First-principles data

Formula	Symmetry	System	Functional	Result
Pb2PdF6	No. 12	thallium on the lead site (Tl_Pb)	the study of a defect (r2SCAN, against HSE06's band edges)	defect's formation energy in mid-gap, under the growth that favours it 0.05 eV
CaYCuI6	No. 149	-	r2SCAN+rVV10	calculated least direct gap 1.90 eV